{"formula": "Cr3Co", "sg": "Pm-3n", "case": "uniaxial strain ε = -1.6% along [001]", "xc": "MEAM (force field)", "average volume per atom [Å3/atom]": 12.1}
{"formula": "Ge3Si6C5", "sg": "R3m", "case": "pressurized to 2 GPa", "xc": "GFN1-xTB (tight binding)", "remark": "doubtful: it relaxed to a cell whose proportions differ from the given one's by over 8%", "calculated bandgap energy [eV]": 0.00}
{"formula": "GaAl5P4As2", "sg": "Cm", "case": "(001)-plane biaxial strain: +1%", "xc": "r2SCAN", "average electron effective mass [m_e]": 0.27}
{"formula": "Mn2IrCo2CuAl2", "sg": "P-4m2", "case": "P-4m2 ordering, 67% unlike pairs", "xc": "r2SCAN", "electronic density of states near the Fermi level (within about 0.4 eV) [states/eV per atom]": 0.370, "spin polarisation of the electronic states near the Fermi level [%]": 17.85, "highest spin moment of any atom [μB]": 3.427}
{"formula": "Ag2AlBSe4", "sg": "I-4", "xc": "PBEsol", "average electron effective mass [m_e]": 0.13}
{"formula": "MnCo4Te6", "sg": "R-3", "xc": "LDA", "remark": "not the ground state", "net magnetization [μB/atom]": 0.33}
{"formula": "PdSe2 (palladium diselenide)", "sg": "C2/m", "xc": "PBEsol", "calculated bandgap energy [eV]": 0.00, "observed": "PdSe2 (Pbca): band gap 0.4 eV (thermal gap)"}
{"formula": "ScAgTe2", "sg": "P3m1", "xc": "r2SCAN", "incompressibility [GPa]": 51}